DFT results

With r2SCAN+rVV10, we obtain for the reaction OH* + OctSH → C8H17S* + H2O (OctSH = 1-octanethiol) on amorphous SiO2 with 4.1 OH/nm² (2.90 nm² cell) (remark: one patch of a glass that a learned potential made; the slab has a lower form) a Bader charge of the reacting Si atom at the transition state of 3.26 e, a Bader charge of the reacting O atom at the transition state of -1.27 e, a Bader charge of the reacting S atom at the transition state of -0.56 e and a Bader charge of the reacting H atom at the transition state of 0.38 e.

With r2SCAN+rVV10, we obtain for the reaction [C2F3O2]* + Hf(NMe2)4 → NMe2* + [C2F3O2]Hf(NMe2)3 (Hf(NMe2)4 = tetrakis(dimethylamido)hafnium) at a full inhibitor layer of CF3COOH (bound by CF3COOH + NH2* → C2O2F3* + NH3; 3.4 per nm²), less one molecule per cell, on a-Si3N4 with an areal density of 4.3 per nm² for NH2 and 4.3 per nm² for NH (1.16 nm² cell) (remark: an unconfirmed saddle; one patch of a glass that a learned potential made; the slab has a lower form) a Bader charge of the reacting Si atom at the transition state of 3.13 e, a Bader charge of the reacting O atom at the transition state of -1.38 e, a Bader charge of the reacting Hf atom at the transition state of 2.40 e and a Bader charge of the reacting N atom at the transition state of -1.19 e.